Q: What does PBEsol give for GaAl4P5 (I-4, no. 82)?
A: The lowest optical phonon at the zone centre (negative if imaginary) is 131.6 cm⁻¹, the mean electronic relative permittivity is 8.730, the mean lattice thermal conductivity at 300 K is 35.63 W/(m K), the lattice thermal conductivity across the c axis at 300 K is 35.96 W/(m K), the lattice thermal conductivity along the c axis at 300 K is 34.96 W/(m K) and the mean lattice thermal conductivity at 300 K with a single isotope of each element is 36.30 W/(m K).

Q: What does PET-OMAD-S (machine-learned potential) give for KCaBN2 (I-4m2) (remark: doubtful: the cell is unstable against strain in DFT)?
A: The elastic constant C11 is 45.60 GPa, the elastic constant C12 is 72.28 GPa, the elastic constant C13 is 34.67 GPa, the elastic constant C33 is 53.32 GPa and the elastic constant C44 is -1.18 GPa.

Task: estimate the PET-OMat-S (machine-learned potential) result for Sc3Zr2TiCo6 (Cmmm) (-2.4% biaxial strain in the (001) plane) (remark: without LO-TO splitting).
Answer: highest zone-center phonon frequency 270 cm⁻¹

Q: What does HSE06 give for KLiMg3O4 (Cm, no. 8)?
A: The density is 2.737 g/cm³, the mean distance to the nearest neighbour is 2.036 Å, the lattice constant a is 11.40 Å, the lattice constant b is 3.387 Å, the lattice constant c is 7.972 Å and the β of the conventional cell is 133.8 °.

Q: What does r2SCAN give for HfZr3V4N4 (I4mm)?
A: The density is 7.783 g/cm³, the mean distance to the nearest neighbour is 2.120 Å, the lattice constant a is 4.555 Å, the lattice constant c is 14.64 Å and the mean distance from the V site to its first shell of neighbours is 2.044 Å.

Task: estimate the LDA result for B5P3AsSb (R3m, no. 160).
Answer: computed band gap 0.2 eV

Task: estimate the HSE06 result for KGaGeSe3S (P1, no. 1).
Answer: bulk modulus 21 GPa

Q: What does MS0 give for Sn2PbGeSe8 (P2/m)?
A: The density of states within about 0.4 eV of the Fermi level is 0.489 states/eV per atom.

Task: estimate the LDA result for Tl2AlGaS4 (I-42m).
Answer: formation energy -0.8 eV per atom

Task: estimate the PBEsol result for CsLiSe (P4_2/mmc, no. 131).
Answer: volume 37 Å³ per atom

Q: What does r2SCAN give for Al5N2P3 (R3m, no. 160) (-2.4% axial strain in the [11-20] direction)?
A: The volume is 16 Å³ per atom.

Task: estimate the HSE06 result for BiAlPAs (P-4m2, no. 115) (in the TlAlPAs lattice).
Answer: density of states within about 0.2 eV of the Fermi level 0.130 states/eV per atom